{"formula": "monoclinic Ga4SeS3", "sg": "Pm", "xc": "DFT (r2SCAN)", "remark": "without LO-TO splitting", "highest zone-center phonon frequency [cm-1]": 387}
{"formula": "ZnSiO3", "sg": "R32", "xc": "DFT-PBEsol", "remark": "doubtful: it includes the strain energy of another functional's geometry", "formation energy [eV/atom]": -2.2, "expt.": "ZnSiO3 (phase not stated): formation enthalpy = -1260 kJ/mol (298 K)"}
{"formula": "monoclinic Bi2SbGaTe6", "sg": "Cm", "case": "+1% (100) biaxial strain", "xc": "rev-vdW-DF2", "remark": "doubtful", "density of states within about 0.2 eV of the Fermi level [states/eV per atom]": 0.147}
{"formula": "chalcopyrite copper gallium sulfide", "sg": "I-42d", "case": "relaxed from I-42d", "xc": "DFT (r2SCAN)", "formation energy [eV/atom]": -0.7}